We ran DFT (r2SCAN) on YCrO4F (No. 12) and found that its elastic stiffness constant C44 is 16.5 GPa, its elastic stiffness constant C55 is 41.1 GPa, its elastic stiffness constant C66 is 9.5 GPa, its elastic stiffness constant C15 is 12.2 GPa, its elastic stiffness constant C25 is -5.6 GPa and its elastic stiffness constant C35 is 7.1 GPa. We ran DFT (r2SCAN) on palladium aluminum silicide (Pd8Al2Si) (No. 12) and found that its occupation n_4d per Pd atom is 9.3, its mean energy of the filled palladium 4d states measured from the Fermi level is -3.02 eV, its occupation n_3p per Al atom is 2.0, its mean energy of the filled aluminum 3p states measured from the Fermi level is -3.79 eV, its occupation n_3p per Si atom is 2.6 and its mean energy of the filled silicon 3p states measured from the Fermi level is -4.34 eV. We ran DFT (r2SCAN) on Fe3Pt2 (P4/mmm) and found that its total magnetic moment per atom is 2.00 μB/atom. We ran r²SCAN+rVV10 shifted to the HSE06 gap on Cs2PaSI5 (No. 107) and found that its long-wavelength index of refraction is 2.02, its ε_inf is 4.07, its refractive index at 589 nm is 2.12, its Δn(λ → ∞) is 0.035, its Δn(589 nm) is 0.034 and its Abbe no. is 12.